DFT results

## cubic InAs (F4̄3m, #216), Siᵢ center, defect charge of +2
hybrid DFT (HSE06) results
distance from Si to As (the 4 nearest As): 2.59 Å
stretching force constant between Si and As (the 4 nearest As): 1.7 eV/Å²
distance from Si to In (the 6 nearest In): 3.20 Å
stretching force constant between Si and In (the 6 nearest In): 1.9 eV/Å²